{"formula": "RuCrTa6", "sg": "I4/mmm, no. 139", "case": "(100) facet, 8.9 Å film", "xc": "r2SCAN", "workfunction [eV]": 4.7}
{"formula": "Ga7Te10", "sg": "R32, no. 155", "case": "Cu atom occupying a Ga lattice site (Cu_Ga) (site 2 of 3), 1 in 14", "xc": "SevenNet-0 (machine-learned potential)", "energy of substitution [eV]": 0.7}
{"formula": "VSe2H", "case": "neutral vanadium vacancy (Vac_V) in a sheet, 48-atom cell", "xc": "LDA", "remark": "doubtful", "cell spin magnetic moment [Bohr magnetons]": 0.004, "maximum local spin moment [Bohr magnetons]": 0.001}
{"formula": "PbSn5O8", "sg": "P2/m, no. 10", "xc": "PBEsol", "ΔE_f [eV/atom]": -1.3}
{"formula": "CuRbH2", "sg": "Fd-3m, no. 227", "xc": "MACE-MPA-0 (machine-learned potential)", "atomic volume [Å³ per atom]": 16}
{"formula": "Al3TaTi2", "sg": "Cmmm, no. 65", "case": "neutral Ti vacancy (V_Ti), 36-atom cell", "xc": "r²SCAN+D3(BJ)", "density of electronic states g(E) within roughly 0.4 eV on either side of the Fermi level [states/eV per atom]": 0.660}
{"formula": "Ni6V7", "sg": "R-3m, no. 166", "xc": "r2SCAN", "a-axis length [Å]": 4.647, "c-axis lattice parameter [Å]": 24.82}
{"formula": "RhVTa2", "sg": "P42/mmc, no. 131", "xc": "optB88-vdW", "density of electronic states g(E) within roughly 0.4 eV on either side of the Fermi level [states/eV per atom]": 0.916}
{"formula": "Tl2ZnSnSe4", "sg": "I-42m", "case": "(100) surface, 8.0 Å film", "xc": "r2SCAN", "calculated minimum direct band gap [eV]": 1.397}
{"formula": "ordered Sc0.5Al0.5N", "sg": "P2/m, no. 10", "xc": "r2SCAN", "a-axis length [Å]": 5.267, "cell length b [Å]": 3.035, "c-axis lattice parameter [Å]": 10.07}
{"formula": "Mo2NbN3", "sg": "P6322, no. 182", "xc": "PET-MAD-S 1.6 (machine-learned potential)", "arithmetic mean of the Voigt and Reuss shear moduli [GPa]": 164.8, "Young's modulus (Voigt–Reuss–Hill average) [GPa]": 413.7, "highest Gamma-point phonon wavenumber of the calculated cell [cm-1]": 550.0, "E_mix (ref. MoN and NbN, both P63/mmc) [meV per atom]": -15.26, "Poisson's ratio from the Hill-averaged bulk and shear moduli": 0.255, "polycrystalline longitudinal sound velocity [km s⁻¹]": 7.553}
{"formula": "Sc4CSe3", "sg": "Cmmm, no. 65", "xc": "HSE06", "calculated E_g [eV]": 0.0}